When Zr3HfCN3 (R3m) is calculated with GGA-PBE, the average DOS within approximately ±0.4 eV of the Fermi level is 0.286 states/eV per atom.
We ran PBE+D3(BJ) on neutral Se on the S site (site 4 of 5) in Mo4S5Se3 (Pm) (24-site supercell, all Δμ = 0 relative to the elemental phases) and found that its formation energy is 0.49 eV.
We ran GGA-PBE on C incorporated on the N sublattice (next to 4 Al) in Al2Ga3InN6 (P3m1) (on 1 of 18 sublattice sites) and found that its computed highest occupied to lowest unoccupied eigenvalue gap is 0.000 eV.
When Fe2O3 (R-3c) is calculated with DFT-LDA, the unit cell dimension a is 4.664 Å and the unit cell dimension c is 13.13 Å.
We ran PET-OMat-S+D3(BJ) (machine-learned potential) on a 2D slab of MoWS4 (Cm) (1L) and found that its ΔEf is -0.89 eV per atom.
When Ag incorporated on the In sublattice in BiAu2In (P-6m2) (25% Ag doping) is calculated with SCAN, the average DOS within approximately ±0.4 eV of the Fermi level is 0.344 states/eV per atom.
When the (11-20) surface of MgZnO2 (P3m1) (6.5 Å film) is calculated with r²SCAN, the γ_surf is 1.34 J m-2.
We ran GGA-PBE on FeNiCo2 (P4/mmm) and found that its average DOS within approximately ±0.4 eV of the Fermi level is 0.959 states/eV per atom, its spin polarization around the Fermi energy is -52.90 %, its shear modulus (VRH average) is 92.92 GPa, its Young's modulus (Voigt–Reuss–Hill average) is 241.0 GPa, its ω_max(Γ) of the simulation cell is 277.0 cm-1 and its maximum site-projected spin moment is 2.696 Bohr magnetons.
When ditantalum silicide (I4/mcm) is calculated with vdW-DF-cx, the average DOS within approximately ±0.4 eV of the Fermi level is 0.594 states/eV per atom.
When a neutral Si vacancy in WGeSi (I4mm) (27-site supercell, all Δμ = 0 relative to the elemental phases) is calculated with GGA-PBEsol, the formation energy is 2.06 eV.
We ran PBEsol+D3 on LiNaH4N2 (Fdd2) and found that its V/N is 8.4 Å³/atom.
When Ga3AsSb2 (Imm2) is calculated with GGA-PBE, the V/N is 27.9 Å³/atom.
We ran GGA-PBE on a (001) film of Ta3GeSi5 (about 13 Å thick ({0001} on the underlying hexagonal axes), with Ga for the outermost Si) and found that its nearest-neighbor distance averaged over all atoms is 2.618 Å, its thickness d from the bottommost to the topmost atom is 11.62 Å and its substituent–host nearest-neighbor distance in the film is 2.743 Å.
We ran DFT-LDA on C substituting for B (site 1 of 4) in B12AsP (R3m) (1 in 48) and found that its computed maximum bandgap in the neighbourhood of the Fermi energy is 2.244 eV and its computed highest occupied to lowest unoccupied eigenvalue gap is 0.000 eV.
We ran r²SCAN on a (11-20) slab of AlGaNP (R3m) (d_slab = 10.3 Å) and found that its computed energy gap is 0.43 eV.
When Bi3SbSe3Te3 (P1) is calculated with HSE, the computed maximum bandgap in the neighbourhood of the Fermi energy is 0.602 eV and the computed highest occupied to lowest unoccupied eigenvalue gap is 0.602 eV.